Calculated properties

Task: estimate the DFT (LDA) result for Pb4C3Ge (P-43m).
Answer: bulk modulus 78 GPa

Q: What does PET-MAD-S 1.6 (machine-learned potential) give for TaSiC2 (P3m1)?
A: The bulk modulus is 209 GPa.